## AgCr2S4 (Fd-3m)
r²SCAN results
formation energy: -0.79 eV/atom

## Ca2MgWO6 (P21/c)
r²SCAN results
formation energy: -3.01 eV/atom